First-principles data

compound	space group	system	functional	remark	initial-state Ga 2p binding-energy shift from the perfect crystal (mean over 2 atoms 2.8 Å from the defect's centre, the lower in value of 2 sorts there) [eV]	initial-state Ga 2p binding-energy shift from the perfect crystal (mean over 2 atoms 2.8 Å from the defect's centre, the higher in value of 2 sorts there) [eV]	initial-state Zn 2p binding-energy shift from the perfect crystal (mean over 2 atoms 3.6 Å from the defect's centre) [eV]	initial-state Ga 2p binding-energy shift from the perfect crystal (one atom 4.3 Å from the defect's centre) [eV]
InGaZnO<sub>4</sub>	#10	vacant Zn site next to substitutional Mg on the Zn site, -2 charge state, Ga and Zn arranged in ordered rows	r²SCAN	such values missed their lab check, which had only other elements	-0.97	-0.77	-0.71	-0.76